First-principles data

Formula; Space group; System; Functional; Remark; Result
AlN(101̄0), clean surface; -; "band of the C-H stretch of CH3 bonded to N (the 2nd highest in wavenumber of 6 such; 2 modes per cell) at the reacting site after the step Hf(NMe2)4 → Hf(NMe2)3* + NMe2*, 0.9 nm² cell"; PBEsol; the product may have lower forms; mean harmonic wavenumber weighted by IR intensity 3035 cm⁻¹
zinc-blende InP; F-43m; Be on In's site next to Si on In's site, charge 0, Cs symmetry, local vibrational mode: the highest of 12 found about its light atoms; r2SCAN; "further local modes may be missing; the cell may be too small"; "mode frequency (harmonic) 476 cm⁻¹; harmonic mode frequency ω (64-site supercell, Brillouin zone sampled at one point) 479 cm⁻¹"
bixbyite indium sesquioxide; -; Va_O-Si_In pair, charge +3, C1 symmetry, local vibrational mode: the 4th highest of 4, mainly a stretch of O-Si; r2SCAN; its lab check passed, but had no case like this; "mode frequency (harmonic) 738 cm⁻¹; harmonic frequency with the defect's ²⁸Si replaced by ³⁰Si 731 cm⁻¹; ω_harm (¹⁶O→¹⁸O, one O at 1.69 Å from defect Si) 718 cm⁻¹"
fluorite calcium difluoride; -; O_F-La_Ca pair, charge 0, C3v symmetry, local vibrational mode: the only one, mainly a stretch of La-O; HSE06 at r2SCAN's lattice; -; mode frequency (harmonic) 554 cm⁻¹
bare Ir(111); -; "band of the bend of IrH bonded to 9 Ir (the lower in wavenumber of 2 such; one mode per cell) at the reacting site before the step Br* + H* → HBr (earlier: HBr dissociates at a bond to H), 1.0 nm² cell"; rev-vdW-DF2; such values missed their lab check in r2SCAN+rVV10; harmonic normal-mode frequency 403 cm⁻¹
bare Rh(111) surface; -; band of the symmetric C-H stretch of CH3 bonded to O (one mode per cell) at the reacting site before the step OMe* + H* → MeOH (earlier: MeOH dissociates at a bond to H), 1.0 nm² cell; rev-vdW-DF2; such values missed their lab check in r2SCAN+rVV10; harmonic normal-mode frequency 2917 cm⁻¹
α-cristobalite SiO₂(101) surface with 4.9 single silanol groups per nm²; -; "band of the skeletal bend at CH bonded to two C and Ru (mixed with the bend of CH bonded to two C and Ru; skeletal bend at Ru bonded to five C and two O; the higher in wavenumber of 2 such; one mode per cell) at the reacting site before the step O-Ru(C5H5)* + H2O + H2O → O-Ru(OH)* + CpH + H2O (earlier: RuCp2 binds at O-H and loses Cp as CpH), 1.6 nm² cell"; rev-vdW-DF2; such values missed their lab check in r2SCAN+rVV10; harmonic normal-mode frequency 799 cm⁻¹
HfO₂(1̄11) (monoclinic, hydroxylated, terminal OH 2.3/nm², bridging OH 2.3/nm²); -; band of the O-H stretch of hydrogen-bonded OH bonded to two Hf (one mode per cell) at the reacting site after the step O-H* + ZrCl4 → O-ZrCl3* + HCl, 1.3 nm² cell; PBEsol; "such values missed their lab check in r2SCAN+rVV10; the product may have lower forms"; harmonic normal-mode frequency 2562 cm⁻¹
otherwise adsorbate-free Si(001)(2×1); -; band of the Si-H stretch of SiH bonded to two Ge and Si (one mode per cell) at the reacting site after the step SiH2* → SiH* + H* (bridging neighbouring atoms of two dimers in one row (Ge and Ge)), 2.4 nm² cell; rev-vdW-DF2; the product may have lower forms; harmonic normal-mode frequency 1986 cm⁻¹
hydroxylated monoclinic ZrO2(-111), with 4.5 bridging OH per nm²; -; loss peak (mostly the O-H stretch of hydrogen-bonded OH bonded to two Zr) in the infrared difference spectrum (after less before, reacting groups only, field normal to the surface, 20 cm-1 line width) of the step O-HfCl3* + H2O → O-HfCl2(OH)* + HCl (earlier: HfCl4 binds at O-H and loses Cl as HCl), 1.3 nm² cell; r2SCAN+rVV10; "such values missed their lab check in r2SCAN+rVV10; the product may have lower forms"; harmonic normal-mode frequency 3635 cm⁻¹
α-quartz GeO2; P3121; interstitial H next to interstitial H, charge 0, C2 symmetry, local vibrational mode: the 2nd highest of 5, a rattling of H2 mixed with its rotation, which is far from harmonic, in a phonon gap; RPBE at r2SCAN's lattice; its lab check passed, but had no case like this; mode frequency (harmonic) 753 cm⁻¹
CuAu-I ordered InGaAs2; P-4m2; Be on Ga's site, In and Ga in alternate (001) planes (the real alloy is mostly random), charge -1, D2d symmetry, local vibrational mode: the highest of 2, 2-fold degenerate; RPBE at r2SCAN's lattice; -; harmonic mode frequency ω (64-site supercell, Brillouin zone sampled at one point) 466 cm⁻¹
hydroxylated h-La₂O₃(0001) slab carrying 10.0 OH groups per nm²; -; band of the O-H stretch of OH bonded to three La (3 modes per cell) at the reacting site before the step O-H* + HfCl4 → O-HfCl3* + HCl, 1.2 nm² cell; r2SCAN+rVV10; "such values missed their lab check in r2SCAN+rVV10; one of several forms of this termination"; "mean harmonic wavenumber weighted by IR intensity 3810 cm⁻¹; 0→1 transition wavenumber (Morse oscillator estimate) 3622 cm⁻¹; harmonic wavenumber after deuteration (H → D) 2774 cm⁻¹"
amorphous InGaZnO₄ with a surface OH density of 6.9 nm⁻²; -; band of the O-H stretch of hydrogen-bonded OH bonded to In and Zr (one mode per cell) at the reacting site before the step O-ZrCl3* + H2O → O-ZrCl2(OH)* + HCl (earlier: ZrCl4 binds at O-H and loses Cl as HCl), 1.2 nm² cell; r2SCAN+rVV10; "such values missed their lab check in r2SCAN+rVV10; one small patch, and a learned potential made the glass; other bonds also changed, which the equation doesn't show"; "harmonic normal-mode frequency 2515 cm⁻¹; harmonic wavenumber after deuteration (H → D) 1839 cm⁻¹"
diamond-cubic Ge; Fd-3m; interstitial F next to interstitial F, at the measured lattice, charge 0, C2h symmetry, local vibrational mode: the 4th highest of 4, mostly of atoms other than the defect's F and F; r2SCAN; the cell may be too small; mode frequency (harmonic) 306 cm⁻¹
2H-tungsten(IV) selenide; -; O_Se-Cl_Se pair, 2H polytype, at the measured lattice, charge +1, C3v symmetry, local vibrational mode: the highest of 4; HSE06; -; mode frequency (harmonic) 533 cm⁻¹
alpha-Al2O3; R-3c; C on Al's site next to Y on Al's site, charge -1, C1 symmetry, local vibrational mode: the highest of 2 found about its light atoms; PBEsol at r2SCAN's lattice; "its lab check passed, but had no case like this; the structure may be metastable in r2SCAN"; mode frequency (harmonic) 981 cm⁻¹
Ru(0001) with hcp-site O at one-quarter-monolayer coverage in a (2×2) arrangement; -; band of the antisymmetric C-H stretch of CH3 bonded to Pt (6 modes per cell) at the reacting site after the step Pt(MeCp)Me3 → C9H15Pt* + H* (Pt(MeCp)Me3 dissociates at a C-H bond of the ring's methyl), 1.0 nm² cell; PBEsol; "such values missed their lab check in r2SCAN+rVV10; the product may have lower forms"; mean harmonic wavenumber weighted by IR intensity 3041 cm⁻¹
bare Mo(110); -; "band of the antisymmetric deformation of CH3 bonded to Mo and Si (the higher in wavenumber of 2 such; 2 modes per cell) at the reacting site before the step F* + SiMe3* → SiMe3F (earlier: SiMe3F dissociates at its bond to F), 1.1 nm² cell"; r2SCAN+rVV10; such values missed their lab check in r2SCAN+rVV10; "mean harmonic wavenumber weighted by IR intensity 1456 cm⁻¹; harmonic wavenumber after deuteration (H → D) 1055 cm⁻¹"
β-Si₃N₄(0001) with 6.0 NH₂/nm² and 6.0 NH/nm²; -; "band of the wag of NH2 bonded to Ru and Si (mixed with the twist of NH2 bonded to Ru and Si; one mode per cell) at the reacting site after the step Ru(chd)(CO)3 → Ru(chd)(CO)2* + CO (chd = 1,3-cyclohexadiene), 1.5 nm² cell"; r2SCAN+rVV10; "such values missed their lab check in r2SCAN+rVV10; the product may have lower forms"; harmonic normal-mode frequency 963 cm⁻¹
gallium mononitride; -; Na_Ga, charge 0, Cs but nearly C3v symmetry, local vibrational mode: the 3rd highest of 4, in a phonon gap; HSE06 at r2SCAN's lattice; its lab check passed, but had no case like this; mode frequency (harmonic) 455 cm⁻¹
4H-carborundum; -; Fᵢ-Mg_Si pair, 4H polytype, charge -1, C1 but nearly Cs symmetry, local vibrational mode: the highest of 6 found about its light atoms, mainly a stretch of C-F; RPBE at r2SCAN's lattice; "the structure changed as it relaxed; further local modes may be missing"; mode frequency (harmonic) 987 cm⁻¹
BN; F-43m; vacancy of B next to interstitial H, charge -1, C1 but nearly C3v symmetry, local vibrational mode: the 2nd highest of 2, a bend or wag of H across its bond to N; RPBE at r2SCAN's lattice; may lie within the host's longitudinal optical band; mode frequency (harmonic) 1291 cm⁻¹
bare Al(111) surface; -; band of the torsion of CH3 bonded to N (one mode per cell) at the reacting site after the step SiMe3* → SiMe2* + Me* (earlier: SiMe3(NMe2) dissociates at its bond to NMe2), 1.1 nm² cell; PBEsol; "such values missed their lab check in r2SCAN+rVV10; the product may have lower forms"; harmonic normal-mode frequency 287 cm⁻¹
tungstenite (tungsten(IV) sulfide); #194; Va_S-C_S pair, 2H polytype, at the measured lattice, charge -1, Cs but nearly C3v symmetry, local vibrational mode: the highest of 3; RPBE; -; mode frequency (harmonic) 760 cm⁻¹
gallium monoarsenide; -; Va_As-B_Ga pair, charge +3, C3v symmetry, local vibrational mode: the 2nd highest of 2; PBEsol at r2SCAN's lattice; -; harmonic mode frequency ω (64-site supercell, Brillouin zone sampled at one point) 354 cm⁻¹
zircon-type ZrSiO₄; -; Hᵢ-Va_O pair, charge -2, C1 symmetry, local vibrational mode: the only one, mainly a stretch of Zr-H; HSE06 at r2SCAN's lattice; -; harmonic mode frequency ω (96-site supercell, Brillouin zone sampled at one point) 1705 cm⁻¹
wurtzite ZnO; P63mc; Cu on Zn's site next to N on O's site, charge -1, C3v symmetry, local vibrational mode: the 2nd highest of 2, degenerate; r2SCAN; "its lab check passed, but had no case like this; may lie within the host's longitudinal optical band"; "mode frequency (harmonic) 612 cm⁻¹; harmonic vibrational frequency with the defect's ¹⁴N replaced by ¹⁵N 596 cm⁻¹"
molybdenite (molybdenum(IV) sulfide); #194; N_S-Cl_S pair, 2H polytype, at the measured lattice, charge -1, Cs symmetry, local vibrational mode: the 3rd highest of 4; RPBE; -; mode frequency (harmonic) 536 cm⁻¹
cubic yttrium(III) oxide; -; Oᵢ-Hᵢ pair, charge +1, C1 symmetry, local vibrational mode: the 2nd highest of 4, a bend or wag of H across its bond to O; r2SCAN; the structure may be metastable in r2SCAN; "mode frequency (harmonic) 966 cm⁻¹; harmonic vibrational frequency of the deuterated defect (H → D) 706 cm⁻¹; ω_harm (¹⁶O→¹⁸O, one O at 0.99 Å from defect H) 965 cm⁻¹"